Simulation summary

A Si_Hf-Nb_Hf pair in monoclinic hafnium oxide (P21/c, monoclinic) (charge -1, spin 1, about C1 symmetry, nucleus: Hf with 7 O at 2.04 to 2.26 Å, 3.57 Å from the atom with the most spin) was studied in DFT-HSE06 (remark: hardly checked against measurements for such a metal; the isotropic part lacks core polarization), where its isotropic hyperfine coupling constant of ¹⁷⁷Hf equals 5.83 MHz and its axial part (A∥ − A_iso)/2 of the ¹⁷⁷Hf hyperfine tensor equals -0.20 MHz.